Calculated properties

| Formula | System | Theory | Remark | Result |
|---|---|---|---|---|
| amorphous InGaZnO4 (cooled at 3 K/ps) | O atom (bonded to 2 In and 1 Zn; 3.66 Å from the defect) at an O vacancy holding one H (charge -1; as H on metal; the missing O was bonded to 2 In and 1 Zn; nearest metals In at 1.8 Å, In at 1.8 Å, Zn at 2.0 Å, Ga at 3.0 Å and Ga at 3.4 Å) | HSE06 on r2SCAN geometries | such values missed their lab check; a learned potential made the glass; metals trap two of the electrons, and in HSE06 such forms are almost never as stable as charge +1 | nuclear quadrupole coupling constant C_Q of ¹⁷O 4.79 MHz |
| Hf(NEt2)4 adsorbed on amorphous SiO2 with 4.1 OH per nm² | coverage 0.34 per nm², reacted: HfC16H41N4 (with H from the surface, on O) | RPBE-D3//r2SCAN+rVV10 | the same calculation in r2SCAN+rVV10 missed its lab check; one small patch, and a learned potential made the glass; the surface is metastable, as it has a lower form; other products may be lower | reactive adsorption energy from the gas (negative if exothermic) -2.22 eV |
| clean Si(001)-2×1 | band of the twist of BH2 bonded to two Ge (one mode per cell) at the reacting site after the step BH3(g) → BH2* + H* (at the two atoms of one dimer (bare Ge and bare Ge)), 2.4 nm² cell | PBEsol | the product may have lower forms | band position (harmonic approximation) 635 cm^-1 |
| HfO2(-111) (monoclinic, hydroxylated, 2.3 terminal OH nm⁻² + 2.3 bridging OH nm⁻²) | surface O atom (bonded to H and Hf, and to Ru of the adsorbate; 0.1 Å above the adsorbate-free surface's top heavy atom) beside the adsorbed product of the step O-H* + Ru(EtCp)(dmpd) → O-Ru(EtCp)* + Hdmpd (dmpd = 2,4-dimethylpentadienyl), coverage 0.76 per nm² | r2SCAN ΔSCF on r2SCAN+rVV10 geometries | its lab check passed, but had no case like this; the product may have lower forms | O 1s XPS binding energy referred to the vacuum level of the surface before adsorption and calibrated to a single measured peak 536.52 eV; ΔBE(O 1s) vs. the substrate peak 1.32 eV; initial-state contribution to the substrate-referenced oxygen 1s binding-energy shift 0.51 eV; ΔBE_final(O 1s) vs. substrate peak 0.81 eV |